DFT results

LDA run on CoAg3Zn4 in P4/mmm finished: theoretical bandgap = 0.00 eV
HSE06 run on monoclinic In8N3P2As3 in #6, neutral P vacancy (V_P) (site 2 of 2), 32-atom cell, μ_i = μ_i(pure element) (remark: doubtful: it includes the strain energy of another functional's geometry) finished: formation enthalpy = 1.34 eV
PBEsol run on hexagonal MoTa5N6 in #174, neutral N vacancy (V_N), 36-atom cell, μ_i = μ_i(pure element) finished: formation enthalpy = 2.57 eV
LDA run on orthorhombic Cu2BaS2(001) in #62, film 10.2 angstroms in thickness finished: E_vac − E_CBM = 2.04 eV
PBEsol run on B1 YbAs, Yb-site Y (Y_Yb), 1 of 16 replaced finished: mean density of states in a window of roughly ±0.4 eV centred on E_F = 4.950 states/eV per atom
PET-OMAD-S (machine-learned potential) run on tetragonal Ru2YGe2 in #139, Ge-site As (As_Ge), 1 of 10 replaced finished: substitution energy E_sub = -0.33 eV
optB86b-vdW run on tetragonal GaCu2La2(101) in #127, film 3.5 angstroms in thickness finished: WF = 2.94 eV
PBEsol run on orthorhombic Ga2CoZr(001) in #63, film 9.5 angstroms in thickness finished: WF = 4.27 eV
HSE06 run on tetragonal AgNa2Cl3(100) in #139, film 7.8 angstroms in thickness finished: γ_surf = 0.29 J/m2
HSE12 run on orthorhombic SnNiSc(100) in #62, film 9.9 angstroms in thickness finished: theoretical bandgap = 0.00 eV
HSE12s run on orthorhombic CuPt3Mn in #63 (remark: not the ground state) finished: mean density of states in a window of roughly ±0.2 eV centred on E_F = 0.342 states/eV per atom, spin polarization P close to the Fermi level = -18.51 %, largest local spin magnetic moment μ_spin = 4.460 μ_B
r2SCAN+SOC run on tetragonal CuPd2Hf in #139 (remark: doubtful: it includes the strain energy of another functional's geometry) finished: E_f = -0.65 eV atom⁻¹
TASK run on Y2Sc2AlN5 in C2/m, (110) surface, 12.1 Å film finished: ionization energy = 2.37 eV
HSE06 run on rhombohedral AlZn8Pt6(10-11) in #148, film 11.7 angstroms in thickness (remark: doubtful: it includes the strain energy of another functional's geometry) finished: γ_surf = 1.27 J/m2
MS-B86bl run on trigonal IrZrAs in #157 (remark: doubtful: the average over energy may be far from the value at the Fermi level itself, and can even change the other way) finished: mean density of states in a window of roughly ±0.4 eV centred on E_F = 0.587 states/eV per atom
r²SCAN run on rhombohedral Ga2ZnCoSc4 in #166, neutral Co-on-Zn antisite defect (Co_Zn), 32-atom supercell finished: mean density of states in a window of roughly ±0.4 eV centred on E_F = 0.436 states/eV per atom, spin polarization P close to the Fermi level = -0.48 %, total spin moment per cell = 4.14 μ_B, largest local spin magnetic moment μ_spin = 1.707 μ_B
r2SCAN+rVV10 run on triclinic GaTaOBr2Cl2 in #1 (remark: doubtful: it includes the strain energy of another functional's geometry) finished: mixing energy relative to TaGaOCl4 and TaGaOBr4 in the C2 structure = 3.895 meV/atom
r²SCAN run on Ta4PdIr11 in Ama2, far pair (remark: doubtful) finished: pairwise interaction energy ΔE_int (positive = repulsive) = 0.025 eV
HSE03 run on monoclinic ordered Sn0.8Ge0.2Se2 in #12 finished: theoretical E_g (direct) = 0.992 eV
HSE06+D3(BJ) run on trigonal ScTeI in #156, nanosheet, 4 monolayers (remark: doubtful: the gap is so narrow that the bands may be crossed or inverted) finished: theoretical E_g (direct) = 0.666 eV
PBEsol run on tetragonal Ir5MnV4 in #123 finished: lattice parameter a = 2.692 Å, c-axis length = 18.29 Å
HSE06 run on monoclinic Ga2Sc5N7 in #12 finished: E_f = -1.47 eV atom⁻¹
AM05 run on monoclinic AlKS2 in #15, neutral K vacancy (V_K), 32-atom supercell finished: theoretical widest DOS gap near the Fermi level E_F = 3.633 eV, theoretical ε(lowest unoccupied) − ε(highest occupied) = 0.000 eV
r²SCAN run on orthorhombic BiSc5(010) in #65, film 13.9 angstroms in thickness finished: mean density of states in a window of roughly ±0.2 eV centred on E_F = 1.976 states/eV per atom